Crystal  Symmetry  System  Theory  Remark  Calculated band gap [eV]
LuNb4Sc3Si4  I4mm, #107  -  HSE06  -  0.00
KBrF6  R-3m  -  r2SCAN+rVV10  -  4.05
Hg2MgSSeTe  P1, #1  -  HSE06  -  0.86
Ge6MgNi6  P6/mmm, #191  (10-11) facet, t_film = 3.8 Å  PBEsol  -  0.00
MgLa2P2  P4/mbm  (100) surface, 11.5 Å film  HSE12s  -  0.00
KPrTe4  P4/nbm, #125  -  HSE06  doubtful  0.85
Pd2Zn2Zr  -  (100) thin film, ≈11-Å-thick layer, indices in the ordered crystal's lattice basis  HSE06  -  0.00
Br6MgSn  R-3, #148  -  PBEsol  doubtful: it relaxed to a cell whose proportions differ from the given one's by over 8%  1.16
SrPb3Ge2Se8  C2  -  HSE06  -  2.25
GeLa4Mg3  P4/mmm, #123  (110) facet, t_film = 5.6 Å  r2SCAN+SOC  -  0.00
NNiSiY  P4/nmm, #129  (100) facet, t_film = 7.2 Å  PBEsol  -  0.00
SrCu  -  (11-20) film, about 8 Å thick, with Ag for the outermost Cu  r2SCAN  -  0.00
selenium dioxide  Pmc21, #26  -  GW (G0W0@r2SCAN)  -  5.79
MgNi2Te3  P6322, #182  -  HISS  -  0.00
GeMn6V5  Cmmm, #65  -  BEEF-vdW  doubtful  0.00
La2GaAl2Ge  P-6m2  (11-20) surface, 4.3 Å film  HSE06  -  0.00
CaMo2O8Pb  I-4, #82  -  DSH  -  4.65
MoNi2Pt  I4/mmm, #139  (100) facet, t_film = 7.5 Å  HSE06  -  0.00
Ti4GaC2Se  P-6m2  (11-20) surface, 4.7 Å film  HSE06  -  0.00
C2SV4Zn  P-6m2, #187  -  N12  -  0.00
Bi6LaY5  C2/m, #12  (010) facet, t_film = 13.4 Å  HSE06  -  0.00
AlCoRh2  P3m1, #156  (11-20) facet, t_film = 4.0 Å  HSE06  -  0.00
ZrCo2P2  I4/mmm  (100) surface, 7.3 Å film  PBEsol  -  0.00
LiNbO2  P63/mmc  -  HSE06  -  2.42
FeHgO  C2/m, #12  (100) facet, t_film = 4.3 Å  LDA+U  doubtful: so small a gap may close between the k-points  0.04
Pd2Au5Ag2  -  (001) film, about 8 Å thick (on the ordered crystal's own axes), with Cu for the outermost Au  HSE06  -  0.00
Ag2F5H2  Immm, #71  (010) facet, t_film = 7.2 Å  r2SCAN  -  0.00
MgOSc2  R3m, #160  (11-20) facet, t_film = 4.8 Å  r2SCAN  -  0.00
Hf4GaGeC2  P-6m2  (11-20) surface, 8.2 Å film  HSE06  -  0.00
ordered Al1.5Ga0.5Se2Te0.5S0.5  Pm, #6  -  GW (G0W0@r2SCAN)  -  3.33
Au8Cu  I4/mmm, #139  (001) facet, t_film = 3.9 Å  HSE06  -  0.00
As2MnNiSr  I-4m2, #119  (100) facet, t_film = 6.0 Å  PBEsol  -  0.00